Computed values

With RPBE, we obtain for P diffusion along the (11-24)[1-100] symmetric tilt grain boundary in hcp Ru (remark: the same calculation in r2SCAN missed its lab check) a migration energy of the P–vacancy pair on Ru sites along [1-100] of 1.81 eV, a migration energy of the P–vacancy pair on Ru sites along [22-4-3] of 1.33 eV, a P interstitial(cy) migration barrier along [1-100] of 2.34 eV and a P interstitial(cy) migration barrier along [22-4-3] of 2.08 eV.